Calculated properties

Zr6Ni2N (C2/m) by PBEsol -> theoretical density 7.19 g/cm³, signed distance to the hull of all other phases (positive above) 16 meV per atom, electronic DOS g(EF) 0.75 per eV per atom
LaZn3Ge (I4mm) by r2SCAN -> theoretical density 7.03 g/cm³, cohesive energy 2.98 eV/atom, electronic DOS g(EF) 0.257 per eV per atom